AlNbO4 in Cmmm (-1% biaxial strain in the (100) plane) was studied in r²SCAN, where its theoretical E_g^dir equals 1.798 eV.